DD-PBE0 on HSE06 geometries gives Ba on Hf's site next to interstitial F in monoclinic HfO2 (P21/c) (charge 0, spin 1/2, about C1 symmetry, nucleus: Hf with 7 O at 2.05 to 2.26 Å, 2.23 Å from the atom with the most spin) (remark: a lower, rearranged state exists) a Voronoi spin population of the atom of -0.008 electrons.